Simulation summary

Calculations on Mg substituting for Bi in CsBi2 (space group Fd-3m) (1 in 16) with DFT (PBEsol) yield an a-axis length of 9.593 Å, a ⟨d$_{NN}$⟩ (dopant site, 6-fold coordination) of 3.306 Å and a lattice volume change on a per-atom basis of -0.903 %.
With DFT-LDA, we obtain for loellingite iron diarsenide (010) (d$_{slab}$ = 14.7 Å) a work function φ of 5.20 eV.